Within r²SCAN + SOC, holes in Ba<sub>4</sub>BiAsO (I4mm, no. 107) (remark: The undoped crystal's own electrons and holes change the coefficient by 10 μV/K or more up to 10¹⁸ per cm³ at 600 K and up to 10¹⁹ at 900 K, and the second set's often at heavier doping and lower temperature too. Those values hang on the gap, and on giving electrons and holes the same relaxation time. r2SCAN usually makes a gap too narrow. HSE06 gives these bands a gap of 0.70 eV) is found to have a Seebeck coefficient S at T = 300 K and doping concentration 1e+18 cm⁻³ of 358 uV/K, a Seebeck coefficient S at T = 300 K and doping concentration 1e+19 cm⁻³ of 176 uV/K, a Seebeck coefficient S at T = 300 K and doping concentration 1e+20 cm⁻³ of 60 uV/K and a Seebeck coefficient S at T = 300 K and doping concentration 1e+21 cm⁻³ of 19 uV/K.
Within r²SCAN + SOC, holes in 2H-MoTe<sub>2</sub> (remark: The undoped crystal's own electrons and holes change the coefficient by 10 μV/K or more up to 10¹⁹ per cm³ at 900 K, and the second set's often at heavier doping and lower temperature too. Those values, of which some even have their sign reversed, hang on the gap, and on giving electrons and holes the same relaxation time. r2SCAN usually makes a gap too narrow. HSE06 gives these bands a gap of 1.15 eV) is found to have a Seebeck coefficient S at T = 300 K and doping concentration 1e+18 cm⁻³ of 593 uV/K, a Seebeck coefficient S at T = 300 K and doping concentration 1e+19 cm⁻³ of 397 uV/K, a Seebeck coefficient S at T = 300 K and doping concentration 1e+20 cm⁻³ of 210 uV/K and a Seebeck coefficient S at T = 300 K and doping concentration 1e+21 cm⁻³ of 61 uV/K.
Within HSE06 + SOC, mobile electrons in pyrochlore Ca<sub>2</sub>Nb<sub>2</sub>O<sub>7</sub> is found to have a Seebeck coefficient S at T = 300 K and doping concentration 1e+18 cm⁻³ of -505 uV/K, a Seebeck coefficient S at T = 300 K and doping concentration 1e+19 cm⁻³ of -309 uV/K, a Seebeck coefficient S at T = 300 K and doping concentration 1e+20 cm⁻³ of -136 uV/K and a Seebeck coefficient S at T = 300 K and doping concentration 1e+21 cm⁻³ of -51 uV/K.
Within HSE06 + SOC, holes in YSc<sub>3</sub>O<sub>6</sub> (P2<sub>1</sub>/m, no. 11) is found to have a Seebeck coefficient S at T = 300 K and doping concentration 1e+18 cm⁻³ of 560 uV/K, a Seebeck coefficient S at T = 300 K and doping concentration 1e+19 cm⁻³ of 363 uV/K, a Seebeck coefficient S at T = 300 K and doping concentration 1e+20 cm⁻³ of 176 uV/K and a Seebeck coefficient S at T = 300 K and doping concentration 1e+21 cm⁻³ of 39 uV/K.
Within HSE06 + SOC, mobile electrons in double perovskite Ca<sub>2</sub>ScNbO<sub>6</sub> is found to have a Seebeck coefficient S at T = 300 K and doping concentration 1e+18 cm⁻³ of -511 uV/K, a Seebeck coefficient S at T = 300 K and doping concentration 1e+19 cm⁻³ of -319 uV/K, a Seebeck coefficient S at T = 300 K and doping concentration 1e+20 cm⁻³ of -176 uV/K and a Seebeck coefficient S at T = 300 K and doping concentration 1e+21 cm⁻³ of -102 uV/K.
Mobile electrons in perovskite BaZrS<sub>3</sub> (Pnma, no. 62) was studied in HSE06 + SOC, where its Seebeck coefficient S at T = 300 K and doping concentration 1e+18 cm⁻³ equals -483 uV/K, its Seebeck coefficient S at T = 300 K and doping concentration 1e+19 cm⁻³ equals -301 uV/K, its Seebeck coefficient S at T = 300 K and doping concentration 1e+20 cm⁻³ equals -159 uV/K and its Seebeck coefficient S at T = 300 K and doping concentration 1e+21 cm⁻³ equals -42 uV/K.
Electrons in WMo3Se4S4 (P3m1) was studied in r²SCAN + SOC (remark: The undoped crystal's own electrons and holes change the coefficient by 10 μV/K or more up to 10¹⁸ per cm³ at 600 K and up to 10¹⁹ at 900 K, and the second set's often at heavier doping and lower temperature too. Those values hang on the gap, and on giving electrons and holes the same relaxation time. r2SCAN usually makes a gap too narrow. HSE06 gives these bands a gap of 0.90 eV), where its Seebeck coefficient S at T = 300 K and doping concentration 1e+18 cm⁻³ equals -474 uV/K, its Seebeck coefficient S at T = 300 K and doping concentration 1e+19 cm⁻³ equals -276 uV/K, its Seebeck coefficient S at T = 300 K and doping concentration 1e+20 cm⁻³ equals -88 uV/K and its Seebeck coefficient S at T = 300 K and doping concentration 1e+21 cm⁻³ equals -43 uV/K.
Holes in Sr<sub>2</sub>InGaO<sub>5</sub> (Cmc2<sub>1</sub>, no. 36) was studied in r²SCAN + SOC, where its Seebeck coefficient S at T = 300 K and doping concentration 1e+18 cm⁻³ equals 729 uV/K, its Seebeck coefficient S at T = 300 K and doping concentration 1e+19 cm⁻³ equals 530 uV/K, its Seebeck coefficient S at T = 300 K and doping concentration 1e+20 cm⁻³ equals 332 uV/K and its Seebeck coefficient S at T = 300 K and doping concentration 1e+21 cm⁻³ equals 137 uV/K.
Within HSE06 + SOC, mobile electrons in Ba(BrO<sub>3</sub>)<sub>2</sub>·H<sub>2</sub>O (C2/c, no. 15) is found to have a Seebeck coefficient S at T = 300 K and doping concentration 1e+18 cm⁻³ of -628 uV/K, a Seebeck coefficient S at T = 300 K and doping concentration 1e+19 cm⁻³ of -430 uV/K, a Seebeck coefficient S at T = 300 K and doping concentration 1e+20 cm⁻³ of -238 uV/K and a Seebeck coefficient S at T = 300 K and doping concentration 1e+21 cm⁻³ of -76 uV/K.
Holes in BeSnN<sub>2</sub> (Pna2<sub>1</sub>, no. 33) was studied in HSE06 + SOC, where its Seebeck coefficient S at T = 300 K and doping concentration 1e+18 cm⁻³ equals 500 uV/K, its Seebeck coefficient S at T = 300 K and doping concentration 1e+19 cm⁻³ equals 306 uV/K, its Seebeck coefficient S at T = 300 K and doping concentration 1e+20 cm⁻³ equals 142 uV/K and its Seebeck coefficient S at T = 300 K and doping concentration 1e+21 cm⁻³ equals 71 uV/K.
Within r²SCAN + SOC, p-type carriers in cubic rubidium sodium bismuth fluoride Rb2NaBiF6 (Fm-3m, cubic) (remark: The holes are so heavy that they may hop rather than move in bands, which the calculation assumes) is found to have a Seebeck coefficient S at T = 300 K and doping concentration 1e+18 cm⁻³ of 809 uV/K, a Seebeck coefficient S at T = 300 K and doping concentration 1e+19 cm⁻³ of 610 uV/K, a Seebeck coefficient S at T = 300 K and doping concentration 1e+20 cm⁻³ of 412 uV/K and a Seebeck coefficient S at T = 300 K and doping concentration 1e+21 cm⁻³ of 210 uV/K.
Holes in Ni2In-type CaH<sub>2</sub> (P6<sub>3</sub>/mmc, no. 194) was studied in HSE06 + SOC, where its Seebeck coefficient S at T = 300 K and doping concentration 1e+18 cm⁻³ equals 394 uV/K, its Seebeck coefficient S at T = 300 K and doping concentration 1e+19 cm⁻³ equals 202 uV/K and its Seebeck coefficient S at T = 300 K and doping concentration 1e+20 cm⁻³ equals 57 uV/K.